Calculated properties

Formula, Symmetry, System, experiment, Method, Shear modulus [GPa], Young's modulus [GPa]
YMnNi4, F-43m, -, -, r²SCAN, 59, 157
C54 TiGe2, Fddd, -, -, r²SCAN, 92, 221
RhCu8 intermetallic, I4/mmm, -, -, r²SCAN, 56, 151
strontium bismuth oxide (Sr3BiO6), R-3, -, -, r²SCAN, 26, 70
cesium telluride (Cs3Te22), I4/m, -, -, r²SCAN, 9, 22
diiron nitride, P-1, -, -, r²SCAN, 78, 204
Hf5BN4, I4/m, -, -, r²SCAN, 181, 440
strontium lutetium telluride (SrLu2Te4), Pnma, -, -, r²SCAN, 23, 60.1
PaN, Fm-3m, -, -, PBEsol, 98, 259
ScCoSn intermetallic, Pnma, ISPIN = 1, -, r²SCAN, 50.7, 131
AgZn2AlTe4, I-42m, -, -, r2SCAN+rVV10, 21, 55
wollastonite-type calcium metagermanate, -, -, "CaGeO3 (perovskite, Pnma): shear modulus 109 GPa (isotropic aggregate value)", r²SCAN, 41, 107